{"formula": "wurtzite GaN", "sg": "P63mc", "case": "Fe on Ga's site next to Mg on Ga's site, charge 0, Cs symmetry, local vibrational mode: the 2nd highest of 3, in a phonon gap", "xc": "r²SCAN", "fractional contribution of the defect's magnesium atom to the kinetic energy of the mode": 0.41, "modal KE fraction (nearby Ga, higher value of 2)": 0.09, "fraction of the mode's kinetic energy on a nearby Ga atom (smaller contribution of 2 such atoms)": 0.09, "fractional contribution to the mode's kinetic energy from the larger contributor of 2 nitrogen atoms 2.02 Å from the defect's magnesium": 0.04, "proportion of the vibrational mode's kinetic energy carried by an N neighbour 2.02 Å away from the Mg of the defect (lesser share of 2 such neighbours)": 0.04, "angle of the mode eigenvector to the crystallographic c axis at the defect's magnesium atom [°]": 89}
{"formula": "3C-SiC", "sg": "F-43m", "case": "B on Si's site next to C on Si's site, 3C polytype, charge 0, Cs symmetry, local vibrational mode: the highest of 6, mostly of atoms other than the defect's C and B, in a phonon gap", "xc": "r²SCAN", "2nd highest kinetic energy distribution (KED) fraction among the 3 carbon atoms 1.65 Å from the defect's boron": 0.04, "kinetic energy fraction of the mode localised on the 3rd largest contributor of the 3 C neighbours at 1.65 Å from the defect B": 0.03}